Computed values

We ran DFT (LDA) on trigonal ordered WS<sub>1.5</sub>Se<sub>0.5</sub> in P3m1, trigonal (uniaxially strained by +3% along [11-20]) and found that its mean atomic volume is 18.0 Å³ per atom.